Simulation summary

hafnium nitride iodide, 2D sheet, -1% biaxial strain in its plane | optB88-vdW | strain energy: 3.250 meV/atom | mean in-plane 2D stress (positive = tensile): -2.568 N/m
TiMoC2 (P4/mmm), on the lattice of TiZrC2 | WC | DOS near EF (about ±0.2 eV): 0.491 states/eV per atom | average band velocity magnitude at EF: 5.412 10⁵ m/s
HfRuV2S8 (P2/m) | MACE-MPA-0 (machine-learned potential) | Hill shear modulus: 46.67 GPa | Hill Young's modulus EH: 116.4 GPa | νH: 0.247 | longitudinal wave velocity of the polycrystalline aggregate: 5.282 km s⁻¹ | transverse wave speed cT in a polycrystalline solid: 3.060 km s⁻¹ | Debye temperature from elastic constants: 387.9 K
orthorhombic HfTi3O8 (Immm), +0.75% biaxial strain in the (001) plane | PET-OMat-S (machine-learned potential) | atomic volume: 11.3 A^3/atom